Simulation summary

* YSc4InN6 in Cm: DFT-PBEsol electron effective mass 0.26 m_e
* Ti2N2O in Cmc21: DFT-PBE electron effective mass 0.94 m_e
* Cd7ZnSe8 in P3m1: DFT-PBEsol electron effective mass 0.06 m_e
* PbSnI4 in R-3m: LDA (VWN) electron effective mass 0.31 m_e